Computed values

FMnO3Sr2 (No. 129); r2SCAN+U; energy of formation: -3.01 eV per atom